At the rev-vdW-DF2 level, H2O adsorbed on Ir(111) with an O precoverage of 9.7 nm⁻² (1.03 nm² cell) (remark: this method missed its lab check on clean surfaces; the layer rearranges into a higher form than its reference, and a lower one may exist; the search may have missed a lower arrangement of the layer) shows an energy of adsorption (negative = exothermic) of -0.32 eV and a coverage-induced change in adsorption energy from the clean surface (positive if weaker) of 0.21 eV.
At the r2SCAN level, an O atom (bonded to 4 In at 2.10 to 2.21 Å) in amorphous In-Ga-O with In:Ga = 3:1 (defect-free, quenched sample 2) (remark: such values missed their lab check; a learned potential made the glass) shows a ¹⁷O quadrupole coupling C_Q (eQV_zz/h) of 1.48 MHz and a quadrupolar asymmetry parameter η_Q of 0.32.
At the HSE06 level, oxygen interstitial defect in amorphous In-Ga-Zn oxide of metal composition In:Ga:Zn = 1:2:1 (at a site where it rests at charge 0 as a peroxide ion, with O bonded to Zn at 2.03 Å, In at 2.17 Å, and O bonded to In at 2.18 Å, In at 2.25 Å, In at 2.52 Å, Fermi level at the conduction band minimum, against ½O2) (remark: a learned potential made the glass; not checked against measurements, and a related check on crystals missed; a single hole may be bound too weakly; one site in one model) shows a ΔE_f (charge -1) of -0.48 eV.
According to LAK on r²SCAN geometries, an O atom (bonded to 2 In and 1 Zn; 2.80 Å from the defect) at interstitial H (charge -1; as H on metal; nearest metals Zn at 1.6 Å, Zn at 1.8 Å, Ga at 2.6 Å, Zn at 2.7 Å and In at 3.2 Å) in amorphous InGaZnO4 (remark: such values missed their lab check; a learned potential made the glass; usually not the lowest form at this charge) has a ¹⁷O quadrupole coupling C_Q (eQV_zz/h) of 3.77 MHz.
At the PBEsol on r²SCAN+rVV10 geometries level, an unsupported (001) nanosheet comprising 6 cationic layers of t-Hf0.5Zr0.5O2 (P42/nmc) (indexed on a 3.6 × 3.6 × 5.2 Å cell, Hf and Zr in alternate planes, with 1 H2O taken up on each face per 26 Å² cell) (remark: the same calculation in r2SCAN+rVV10 missed its lab check; the film left that phase as it relaxed, and what it became depends on the search) shows an average adsorption energy E_ads per H2O molecule, referenced to the clean slab (negative if favourable) of -1.980 eV.
According to transition-state theory on ωB97M-V//r²SCAN+rVV10, the reaction O-H* + Hf(MeCp)2Me2 → O-Hf(MeCp)2Me* + CH4 (Hf(MeCp)2Me2 = dimethylbis(methylcyclopentadienyl)hafnium) at a full inhibitor layer of acetic acid (bound by AcOH + OH* → C2H3O2* + H2O; 3.4 per nm²) on amorphous SiO2 film surface with an areal OH density of 4.1/nm² (1.45 nm² cell, gas at 10 Pa) (remark: not checked against measurements; one patch of a glass that a learned potential made; the slab has a lower form; with estimated vibrations) has a log10 k_fwd (k_fwd in s⁻¹, adsorbed reactant) at 250 °C of -3.9.
At the B3LYP-D4/C-PCM level, the fourth intermediate in the aqueous cleavage of the Si-N bond of Si(NH2)3-NHSiF3 (a cluster model of silicon nitride) by HF with H3O⁺ (3 further explicit waters, etchant at 1 mol/L, its parts already together, associative path; at this point: adduct) shows a Si(central)–N(leaving) bond length of 1.800 Å.
According to r²SCAN+rVV10, the reaction RuO4 → RuO3* + O* at a full inhibitor layer of 1,2,4-triazole (bound by triazole → C2H2N3* + ½ H2; 5.4 per nm²) on Cu(111) (clean surface) (1.48 nm² cell) (remark: the inhibitors move aside, over an unknown barrier) has a reacting Ru-O distance at the transition state of 2.69 Å, a reacting Ru-Cu distance at the transition state of 3.37 Å and a reacting O-Cu distance at the transition state of 1.89 Å.
According to r²SCAN+rVV10, the reaction Ru(dmbd)(CO)3 → Ru(CO)3* + dmbd* (Ru(dmbd)(CO)3 = tricarbonyl(2,3-dimethylbutadiene)ruthenium) at a full inhibitor layer of acetylacetone (enol) (bound by Hacac → C5H7O2* + ½ H2; 3.4 per nm²) on clean TiN(100) surface (1.78 nm² cell) (remark: not checked against measurements; from a constrained structure, not a true saddle; its electronic state is in doubt) has a reaction barrier from the adsorbed state of 6.26 eV.
At the one-shot HSE06 on r²SCAN+rVV10 orbitals and geometries level, a Pbcn ZrO2 (101) slab in vacuum (12 cation layers) (indexed on a 5.0 × 5.6 × 5.2 Å cell, bare) (remark: not checked against measurements; the Pbcn crystal isn't quite a minimum; the film left that phase as it relaxed, and what it became depends on the search; the k-mesh can miss a band edge) shows an average ionization potential of the two surfaces of 7.38 eV, an E_vac − E_CBM averaged over both faces of 1.83 eV and a calculated band gap (counting any surface states) of 5.55 eV.
At the rev-vdW-DF2 level, the reaction AlH3(N(CH3)3)* → AlH2(N(CH3)3)* + H* on Al/Rh-terminated RhAl(110) (remark: this method missed its lab check; it probably has a faster way to split) shows an activation energy (E_a) relative to the adsorbed reactant state of 0.06 eV and an E_TS relative to the gas-phase reactant of -3.11 eV.
At the RPBE-D3//r²SCAN+rVV10 level, O3/InP(110), clean surface (coverage 0.68 per nm², reacted: split into 3 × O (on In and P), 2 O-O bonds opened) (remark: the same calculation in r2SCAN+rVV10 missed its lab check; other products may be lower) shows a ΔE_ads, reactive, from the gas phase (exothermic < 0) of -8.37 eV.
At the PBE0-D3(BJ) on r²SCAN+rVV10 geometries level, the reaction Si-O + HF → Si-F + H-O of one molecule with one Si-O bond in a-SiO2 (1 OH per 6 Si, Si36O75H6 supercell) (lowest found in a search over such bonds) (remark: the same calculation in r2SCAN+rVV10 missed its lab check on reaction energies; the glass is a bond-switching model) shows a ΔE_rxn (vs. free molecule + empty glass, negative = favourable) of -0.69 eV.
At the transition-state theory on RPBE//r²SCAN+rVV10 level, the reaction Si2H6(g) → Si2H5* + H* (dissociative adsorption) at the two atoms of one dimer (bare Si and bare Si) on clean Si(001)-2×1 having a lone tin atom in the subsurface position just under the site (2.36 nm² cell) (remark: r2SCAN+rVV10 missed its lab check on barriers) shows a log10 of the reaction rate per free site in s⁻¹ from the gas at 1 Torr and 400 °C of -0.9, a log10 of the reaction rate per free site in s⁻¹ from the gas at 1 Torr and 600 °C of -0.3, a log10 of the reaction rate per free site in s⁻¹ from the gas at 1 Torr and 800 °C of 0.2 and a log10 of the reaction rate per free site in s⁻¹ from the gas at 1 Torr and 1000 °C of 0.5.
At the r²SCAN+rVV10 level, the etch step *Rh + *Cl → RhCl(g) (the Rh is an adatom, and takes Cl from the terrace) on Rh(111) + 1.0 Cl nm⁻² (terrace) (0.99 nm² cell) (remark: not checked against measurements; its electronic state is in doubt; r2SCAN+rVV10's magnetism here may be an artefact) shows an activation energy of 0.27 eV and a reverse activation energy from the adsorbed products of 0.25 eV.
According to scalar-relativistic ωB97M-V, an isolated system of one neutral sulfur atom and one neutral rubidium atom (lowest electronic state found, relative to the separate atoms) (remark: not checked against measurements) has a potential energy of interaction with the atoms 0.2 Å apart of 10949.7 eV, a potential energy of interaction with the atoms 0.25 Å apart of 6718.9 eV, a potential energy of interaction with the atoms 0.3 Å apart of 4374.9 eV, a potential energy of interaction with the atoms 0.35 Å apart of 3011.7 eV, a potential energy of interaction with the atoms 0.4 Å apart of 2172.7 eV and a potential energy of interaction with the atoms 0.45 Å apart of 1603.6 eV.